According to PBEsol, monoclinic AlGaNi$_4$Re$_2$ [C2/m] has a density of states within about 0.2 eV of the Fermi level of 1.148 states/eV per atom.
At the PBE level, $\mathrm{Ta_{W}}$ in monoclinic Mo$_5$W [P2/m] (with 25% tantalum) shows a density of states within about 0.4 eV of the Fermi level of 0.559 states/eV per atom.